Calculated properties

Crystal; Space group; Functional; ε_∞ (HSE06)
beryllium titanium nitride BeTiN₂; P3m1; HSE06, on the structure from r²SCAN; 8.21
yttrium oxide bromide; P4/nmm; HSE06, on the structure from r²SCAN+D4; 3.78
lithium thorium nitride Li₂ThN₂; P3̄m1; HSE06, on the structure from r²SCAN; 5.90
chalcopyrite-type CuPN₂; -; HSE06, on the structure from r²SCANh; 5.39